DFT results

r²SCAN predicts that a Ga atom (bonded to 5 O; 3.34 Å from the defect) at interstitial H (charge -1; as H on metal; nearest metals Zn at 1.6 Å, Ga at 1.8 Å, In at 2.8 Å, In at 3.1 Å and In at 3.3 Å) in a-InGaZnO (In:Ga:Zn = 2:1:2) (remark: not checked against measurements; a learned potential made the glass; usually not the lowest form at this charge; without the cell's charged background, about 0.2 eV higher per unit of positive charge; with the core hole its sign may differ) has an initial-state Ga 1s binding-energy shift (relative to its element's mean in the defect-free film) of -0.15 eV and an initial-state Ga 1s binding-energy shift (relative to the same atom without the defect) of -0.05 eV. r²SCAN predicts that a Ga atom (bonded to 5 O; 2.69 Å from the defect) at an O vacancy holding one H (charge +1; as H on metal; the missing O was bonded to 2 In, 1 Ga and 1 Zn; nearest metals In at 2.0 Å, In at 2.1 Å, Ga at 2.7 Å, Zn at 2.9 Å and Zn at 3.0 Å) in a-InGaZnO (In:Ga:Zn = 3:2:1) (remark: not checked against measurements; a learned potential made the glass; without the cell's charged background, about 0.2 eV higher per unit of positive charge; with the core hole its sign may differ) has an initial-state Ga 1s binding-energy shift (relative to its element's mean in the defect-free film) of -0.21 eV and an initial-state Ga 1s binding-energy shift (relative to the same atom without the defect) of -0.24 eV. r²SCAN predicts that a Ga atom (bonded to 4 O; 2.89 Å from the defect) at an O vacancy (charge 0; the missing O was bonded to 2 Ga and 1 Zn; nearest metals Ga at 1.6 Å, Ga at 1.6 Å, Zn at 2.3 Å, Ga at 2.9 Å and Ga at 3.2 Å) in Ga-Zn-O in the amorphous phase (Ga:Zn at. ratio 5:1) (remark: not checked against measurements; a learned potential made the glass; with the core hole its sign may differ) has an initial-state Ga 1s binding-energy shift (relative to its element's mean in the defect-free film) of 0.34 eV and an initial-state Ga 1s binding-energy shift (relative to the same atom without the defect) of 0.08 eV. r²SCAN gives a Ga atom (with a share of the trapped electrons; neighbours O at 1.88, 1.90 and 2.02 Å; nearest metal Ga at 2.44 Å; 1.7 Å from the defect) at an O vacancy (charge 0; the missing O was bonded to 2 Ga and 1 Zn; nearest metals Ga at 1.6 Å, Ga at 1.7 Å, Zn at 2.7 Å, Ga at 3.4 Å and Zn at 3.5 Å) in a-InGaZnO (In:Ga:Zn = 2:3:1) (remark: not checked against measurements; a learned potential made the glass; with the core hole its sign may differ) an initial-state Ga 1s binding-energy shift (relative to its element's mean in the defect-free film) of 0.47 eV and an initial-state Ga 1s binding-energy shift (relative to the same atom without the defect) of 0.06 eV.